Simulation summary

According to PET-OMat-S (machine-learned potential), hafnium gallium antimonide (HfGaSb) (P4/nmm, no. 129) has a Γ-point frequency of the computational cell's topmost phonon branch of 174.8 cm^-1.
According to OFR2, Y2PtGa3 (Cm) (remark: doubtful: it includes the strain energy of another functional's geometry) has an E_f of -0.93 eV atom⁻¹.
At the DFT-r2SCAN level, Zr3CN2 (Cm, no. 8) (at the lattice parameters of Nb3CN2) shows an e-ph coupling constant of 0.698 and an electron mean free path (EMFP) at 300 K of 3.203 nm.
At the DFT (LDA) level, intermetallic W2Ir3Zn (P4/mmm, no. 123) shows a density of states within about 0.2 eV of the Fermi energy of 0.446 states/eV per atom.